{"formula": "CuGaSe2(110) deposited on cubic ZnS(110)", "xc": "r2SCAN+rVV10 with dielectric-dependent hybrid r2SCAN band edges", "remark": "this method missed its lab check", "conduction band offset of CuGaSe2 with respect to ZnS [eV]": -0.98}
{"formula": "CuZn on top of BP(001)", "xc": "DFT (r2SCAN)", "energy per unit interface area [J/m²]": 1.30}
{"formula": "Si/amorphous SixGe1−xO2 (x = 0.7) interface", "xc": "dielectric-dependent PBE0", "remark": "a learned potential made the glass; this method failed its lab check", "calculated forbidden gap width of the dielectric [eV]": 8.155}
{"formula": "crystalline PdW/amorphous ZrO2 stack, interfacial oxygen 2 nm⁻²", "xc": "r2SCAN with HSE06 band edges", "remark": "a learned potential made the glass; doubtful", "φBp [eV]": 3.532}
{"formula": "PtSeTe on PtSTe", "xc": "r2SCAN+rVV10 with HSE06 band edges", "remark": "this method failed a lab check: barrier for holes", "valence band offset of PtSTe with respect to PtSeTe [eV]": -0.149}
{"formula": "GaAs(110) deposited on AlGaAs2(100) [zincblende (110)], fit 3", "xc": "r2SCAN+rVV10 with dielectric-dependent hybrid r2SCAN band edges", "remark": "this method missed its lab check", "valence band offset of GaAs with respect to AlGaAs2 [eV]": 0.30, "conduction band offset of GaAs with respect to AlGaAs2 [eV]": -0.21, "experiment": "the interface of GaAs with Ga0.5Al0.5As: valence band offset = 210 meV, or 0.21 eV (GaAs's edge is the higher, deduced from modulation-doped p-channel heterojunction)"}
{"formula": "VRh3 on top of F-terminated diamond(110)", "xc": "r2SCAN with HSE06 band edges", "remark": "this method failed its lab check", "φBn [eV]": 1.05, "φBp [eV]": 4.25}
{"formula": "AuGa2 on top of AlN(000-1)", "xc": "r2SCAN with HSE06 band edges", "remark": "this method failed its lab check", "φBn [eV]": 2.60, "φBp [eV]": 3.01}
{"formula": "ErS on top of AlGaN2(000-1)", "xc": "r2SCAN with HSE06 band edges", "remark": "this method failed its lab check; 4f levels left out", "φBn [eV]": 1.64, "φBp [eV]": 2.55}
{"formula": "Immm Sr2PdO3(001) on I41/amd Mg2NF(101)", "xc": "r2SCAN+rVV10", "work of separation [J/m²]": 1.00, "shortest distance across the interface [Å]": 2.02, "interface dipole Δ [eV]": -0.81}
{"formula": "largely disordered AlPt/amorphous Al2O3 stack, interfacial oxygen 4.5 nm⁻²", "xc": "r2SCAN with HSE06 band edges", "remark": "a learned potential made the glass; doubtful", "φBp [eV]": 3.952}
{"formula": "Ta5Si3 on top of Si(001), with B segregation", "xc": "DFT (r2SCAN)", "energy per unit interface area [J/m²]": 1.59}
{"formula": "RbTmS2(10-14) grown on CsGeI3(11-20)", "xc": "r2SCAN+rVV10", "work of separation [J/m²]": 0.23, "shortest distance across the interface [Å]": 3.34, "interface dipole Δ [eV]": -0.07}
{"formula": "VPd2 on top of InAs(001)", "xc": "DFT (r2SCAN)", "energy per unit interface area [J/m²]": 0.42}
{"formula": "AlN(11-20) grown on Al(111)", "xc": "r2SCAN+rVV10", "remark": "this method missed its lab check", "film-normal component of the film material's bulk static dielectric tensor": 7.74, "bulk ε∞ of the film material along the surface normal": 4.19}
{"formula": "cubic HfO2(110) (distorted by relaxation) grown on WSi2(101)", "xc": "r2SCAN+rVV10", "remark": "this method missed its lab check", "high-frequency relative permittivity ε∞ of the film normal to the interface": 4.91}
{"formula": "monolayer WSeTe stacked on monolayer SnSe2", "xc": "r2SCAN+rVV10 with HSE06 band edges", "remark": "unreliable, as it has next to no gap; this method failed a lab check: barrier for holes", "valence band offset of SnSe2 with respect to WSeTe [eV]": -1.476}
{"formula": "BaMg2Sb2(0001) deposited on trigonal SiO2(01-11)", "xc": "r2SCAN+rVV10 with HSE06 band edges", "valence band offset of BaMg2Sb2 with respect to SiO2 [eV]": 4.64, "conduction band offset of BaMg2Sb2 with respect to SiO2 [eV]": -2.05}
{"formula": "In0.125Al0.125Ga0.75P0.0625Sb0.9375/GaSb heterojunction, strained to GaSb (001)", "xc": "HSE06 + spin-orbit coupling", "conduction band offset of GaSb with respect to In0.125Al0.125Ga0.75P0.0625Sb0.9375 [eV]": 0.009, "valence band offset of In0.125Al0.125Ga0.75P0.0625Sb0.9375 with respect to GaSb [eV]": -0.069, "calculated energy gap of In0.125Al0.125Ga0.75P0.0625Sb0.9375 [eV]": 0.649, "calculated energy gap of GaSb [eV]": 0.589}
{"formula": "Be on top of c-BN(001)", "xc": "r2SCAN with HSE06 band edges", "remark": "this method failed its lab check", "φBn [eV]": 3.17, "φBp [eV]": 2.61}
{"formula": "K3As(10-11) covered by TiAlN2(001) [rock salt (100)]", "xc": "r2SCAN+rVV10 with HSE06 band edges", "remark": "this method failed a lab check: a barrier's change between two metals on one substrate", "φBn [eV]": -0.55, "φBp [eV]": 1.28}
{"formula": "GaN/amorphous Hf0.6La0.4O1.31N0.33 interface", "xc": "dielectric-dependent PBE0", "remark": "a learned potential made the glass", "calculated forbidden gap width of the dielectric [eV]": 4.414}
{"formula": "Ta3Mo/amorphous HfSiO4 stack", "xc": "r2SCAN with HSE06 band edges", "remark": "a learned potential made the glass; doubtful", "φBp [eV]": 4.605}
{"formula": "Te2O5(001) covered by NiS(11-20)", "xc": "r2SCAN+rVV10 with HSE06 band edges", "remark": "this method failed a lab check: a barrier's change between two metals on one substrate", "φBn [eV]": 0.29, "φBp [eV]": 3.05}
{"formula": "Nb2O5(100)–Pt3Sn(111) interface", "xc": "r2SCAN+rVV10 with HSE06 band edges", "φBn [eV]": 0.53}
{"formula": "monolayer SnS stacked on monolayer In2Se3-tet", "xc": "r2SCAN+rVV10", "interface binding energy [meV/Å^2]": 15.03, "interlayer distance [Å]": 3.415, "interface dipole Δ [eV]": 0.005}
{"formula": "YPt2 on top of AlGaSb2(001)", "xc": "DFT (r2SCAN)", "energy per unit interface area [J/m²]": 0.23}
{"formula": "ScPd3(100) grown on cubic CdSe(100)", "xc": "r2SCAN+rVV10", "remark": "this method failed a lab check: work of separation", "work of separation [J/m²]": 2.05}
{"formula": "CoSi2(111) grown on Si(111)", "xc": "r2SCAN+rVV10", "shortest distance across the interface [Å]": 2.34}
{"formula": "YTaO4(010) deposited on CaGeN2(110)", "xc": "r2SCAN+rVV10 with HSE06 band edges", "valence band offset of YTaO4 with respect to CaGeN2 [eV]": -2.83, "conduction band offset of YTaO4 with respect to CaGeN2 [eV]": -1.21}
{"formula": "crystalline Ir3Pd/amorphous ZrO2 stack, interfacial oxygen 4.5 nm⁻²", "xc": "DFT (r2SCAN)", "remark": "a learned potential made the glass; this method failed its lab check", "effective work function (EWF) [eV]": 5.727}
{"formula": "Si0.5Ge0.375Sn0.125/Si1−xGex (x = 0.5) heterojunction, strained to Si0.5Ge0.5 (001)", "xc": "HSE06 + spin-orbit coupling", "conduction band offset of Si0.5Ge0.5 with respect to Si0.5Ge0.375Sn0.125 [eV]": 0.020, "valence band offset of Si0.5Ge0.375Sn0.125 with respect to Si0.5Ge0.5 [eV]": 0.258, "calculated energy gap of Si0.5Ge0.375Sn0.125 [eV]": 0.690, "calculated energy gap of Si0.5Ge0.5 [eV]": 0.968}